{"compound": "Ti7Rh", "space_group": "Immm", "system": "(100) surface, 7.7 Å film", "method": "r²SCAN+D3(BJ)+SOC", "near-Fermi-level density of states (DOS, window half-width ≈ 0.2 eV) [states/eV per atom]": 1.286}
{"compound": "Lu2Cu2In (100) surface", "space_group": "P4/mbm", "system": "10.9 Å thick layer", "method": "DFT (r2SCAN)", "work function Φ [eV]": 3.36}
{"compound": "moganite (SiO2)", "space_group": "C2/c", "method": "MACE-MPA-0 (machine-learned potential)", "enthalpy of formation [eV atom⁻¹]": -2.97, "lab value": "SiO2 (alpha, P3121): formation enthalpy -910.94 kJ/mol, or -3.1471 eV/atom (298 K)"}
{"compound": "BaSr2Pd2", "space_group": "Cmc21", "system": "(100) surface, 8.9 Å film", "method": "DFT-PBEsol", "near-Fermi-level density of states (DOS, window half-width ≈ 0.2 eV) [states/eV per atom]": 0.540}
{"compound": "LaYRuPd (110) surface", "space_group": "F-43m", "system": "4.9 Å thick layer", "method": "DFT-PBEsol", "work function Φ [eV]": 3.12}
{"compound": "Fe5Co3Pd2 (110) surface", "space_group": "P4/mmm", "system": "7.7 Å thick layer", "method": "hybrid DFT (HSE06)", "total magnetic moment per atom [μB per atom]": 2.20}
{"compound": "ordered RuSi0.125Ge0.875", "space_group": "R3", "method": "DFT-PBEsol", "G_Hill [GPa]": 91.36, "modulus of elasticity (Hill average) [GPa]": 237.9, "highest phonon frequency at q = 0 for the cell used in the calculation [1/cm]": 408.8, "excess enthalpy over a mechanical mixture of P213 RuSi and P213 RuGe [meV/atom]": 5.174, "Poisson's ratio (Voigt–Reuss–Hill average)": 0.302, "isotropic aggregate VP [km s⁻¹]": 5.670}
{"compound": "ordered Zr1.5Ti1.5Au", "space_group": "Pmm2", "system": "V_Au^{×} center (site 2 of 2), 32 atoms per supercell, pure elements as reference", "method": "DFT (r2SCAN)", "energy of formation [eV]": 4.27}
{"compound": "RbScHgF6", "space_group": "P312", "system": "O_F center, dopant: O, 5.56%", "method": "hybrid DFT (HSE06)", "remark": "doubtful: the result may have an error that comes from the set-up or the analysis", "avg. dopant–NN distance [Å]": 2.095}
{"compound": "Pb2Ti3O8 (110) surface", "space_group": "C2/m", "system": "5.3 Å thick layer", "method": "HISS", "calculated electronic band gap [eV]": 4.80}
{"compound": "HoPO4", "space_group": "I41/amd", "system": "(110) surface, 7.3 Å film", "method": "DFT-PBEsol", "ionisation energy [eV]": 6.49}
{"compound": "Ca3MgMo4O16", "space_group": "C2", "method": "DFT (LDA)", "remark": "doubtful: it includes the strain energy of another functional's geometry", "excess enthalpy over a mechanical mixture of P2/c MgMoO4 and P2/c CaMoO4 [meV/atom]": 12.89}
{"compound": "MgLaGa2Al (100) surface", "space_group": "I-4m2", "system": "6.5 Å thick layer", "method": "v2-sregTM", "work function Φ [eV]": 4.08}
{"compound": "L-Mg2NF (001) surface", "system": "10.0 Å thick layer", "method": "DFT-PBEsol", "CBM depth below vacuum [eV]": 2.34}
{"compound": "TiBr2I", "space_group": "Cmcm", "system": "Ni_Ti center, on 1 of 8 sublattice sites", "method": "rVV10", "largest on-site spin moment [μ_B]": 1.244}
{"compound": "FrLiZnPo2 (100) surface", "space_group": "I-4m2", "system": "6.8 Å thick layer", "method": "SG4", "ionisation energy [eV]": 3.79}
{"compound": "CrRh (110) surface", "space_group": "P4/mmm", "system": "11.1 Å thick layer", "method": "v2-sregTM", "near-Fermi-level density of states (DOS, window half-width ≈ 0.2 eV) [states/eV per atom]": 1.279, "spin polarization near EF [%]": 38.10, "largest on-site spin moment [μ_B]": 3.436}
{"compound": "ordered Mg0.2Cd0.4Zn0.4Se", "space_group": "R3m", "method": "DFT (r2SCAN)", "lattice parameter along the a axis [Å]": 4.169, "cell parameter along the c axis [Å]": 51.47}
{"compound": "MgTaVO6", "space_group": "Cm", "method": "DFT (r2SCAN)", "theoretical density [g/cc]": 5.571, "average nearest-neighbor distance [Å]": 1.816, "lattice parameter along the a axis [Å]": 9.527, "lattice parameter b [Å]": 3.640, "cell parameter along the c axis [Å]": 6.657, "lattice angle β of the conventional cell [deg]": 114.6}
{"compound": "Ru4Pt (10-10) surface", "space_group": "P63/mmc", "system": "9.4 Å thick layer", "method": "DFT-PBEsol", "surface energy per unit area [J/m2]": 3.03}
{"compound": "InGaSe3", "space_group": "C2/m", "system": "sheet, thickness of 2 layers", "method": "DFT (r2SCAN)", "CBM depth below vacuum [eV]": 5.01}
{"compound": "InGa3Al2N6", "space_group": "C2", "system": "O_N center (site 1 of 3), on 1 of 18 sublattice sites", "method": "hybrid DFT (HSE06)", "calculated largest gap near EF [eV]": 2.764, "calculated ε(lowest unoccupied) − ε(highest occupied) [eV]": 0.000}
{"compound": "ordered In0.875Ga0.125Se", "space_group": "Cm", "system": "sheet, 1L nanosheet", "method": "DFT (LDA)", "conduction-band effective mass [m0]": 0.16}
{"compound": "FeIr2 (100) surface", "space_group": "C2/m", "system": "18.6 Å thick layer", "method": "DFT-PBEsol", "remark": "not the ground state", "surface energy per unit area [J/m2]": 3.20}